Computed values

r²SCAN+rVV10 predicts that Sn_2 on θ-TaN(0001) terminated by 1 ML NH at the next N sites (most stable configuration found, no reaction with the surface) (remark: this method missed its lab check; the program warned about an electronic state; the slab's magnetism may be an artefact; an idealized termination) has a binding energy per atom against isolated adatoms (positive if bound) of -0.51 eV, an energy to detach one atom as an isolated adatom of -1.01 eV and a binding energy per atom against free atoms (positive if bound) of 2.33 eV.

harmonic transition-state theory on optB88-vdW//rev-vdW-DF2 predicts that the bond scission HCHO(a) → CH2(a) + O(a) on Mo(110) with an ethylbenzene adlayer of 1.7 molecules/nm² (1.75 nm² cell, PhEt: ethylbenzene) (remark: the same calculation in rev-vdW-DF2 missed its lab check on clean surfaces' barriers; the search may have missed a lower arrangement of the layer) has a log10 of the forward rate constant in s⁻¹ (200 °C) of 9.1, a log10 of the forward rate constant in s⁻¹ (300 °C) of 9.8, a log10 of the forward rate constant in s⁻¹ (400 °C) of 10.3 and a log10 of the backward rate constant in s⁻¹ (300 °C, per site at unit coverages) of -5.5.

PBEsol on HSE06 geometries gives Ge on Zr's site next to Ge on Zr's site in monoclinic ZrO2 in P21/c (charge +1, spin 1/2, about Ci symmetry, nucleus: Zr with 7 O at 2.03 to 2.44 Å, 3.92 Å from the atom with the most spin, mean of 2 alike) a quadrupole coupling eQVzz/h of ⁹¹Zr of -37.7 MHz and a net spin on the atom (in its Voronoi cell) of 0.000 electrons.

r²SCAN+rVV10 gives free-standing graphene with a divacancy and a single H atom (remark: r2SCAN+rVV10 missed the one such barrier measured) an energy relative to the free atom (at the transition state for passing through) of -2.30 eV, an energy relative to ½ H2 (at the transition state for passing through) of 0.03 eV and an energy relative to an adatom on the pristine sheet (at the transition state for passing through) of -1.44 eV.